Computed values

| formula | space group | case | functional | remark | result | expt. |
|---|---|---|---|---|---|---|
| C4Te6 | P2_1/c | at 2 GPa | DFT-LDA | - | atomic volume 22.7 A^3/atom | - |
| Ir5Co | Cmmm | - | PBEsol+DMFT | - | largest screened d-shell local moment in the paramagnetic phase 0.373 μ_B; largest instantaneous d-shell magnetic moment 1.554 μ_B; quasiparticle mass renormalization 1.174 | - |
| ZrTaNi2Si4 | P4mm | - | r2SCAN meta-GGA | - | theoretical density 7.237 g/cm³; avg. NN distance r_NN 2.459 angstrom; a 3.600 angstrom; c-axis length 8.887 angstrom; mean Ta-site bond distance (CN = 12) 2.755 angstrom | - |
| C10H12N2O8S2 | P-1 | -1% equibiaxial strain in (001) | r2SCAN+D3(BJ) | doubtful | m_e* 4.48 m_e | - |
| Mg2NF | Fd-3m | - | r2SCAN meta-GGA | - | theoretical density 3.097 g/cm³; avg. NN distance r_NN 2.156 angstrom; a 8.880 angstrom; mean Mg-site bond distance (CN = 6) 2.230 angstrom | Mg2NF (tetragonal, I41/amd): density 3.07 g/cm³ (X-ray density, powder X-ray diffraction) |
| Cd2Zn3Te5 | I-4m2 | - | WC | without LO-TO splitting | highest optical phonon frequency at Γ 197 cm^-1 | - |
| Nb4W2Mo3 | P-3m1 | -0.5% equibiaxial strain in (0001) | r2SCAN meta-GGA | doubtful | density of states within about 0.2 eV of the Fermi energy 0.544 states/eV per atom | - |
| Fe2PtB2 | P4/mbm | in the Fe2NiB2 lattice | r2SCAN meta-GGA | - | calculated E_gap 0.00 eV | - |